DFT results

Within HSEsol, Y4SnPTe2 in Imma (C2/m order with 46% unlike pairs) (remark: doubtful: it includes the strain energy of another functional's geometry) is found to have an E$_{rel}$ (reference: P2/m ordering, 46% unlike pairs) of 0.382 meV atom⁻¹.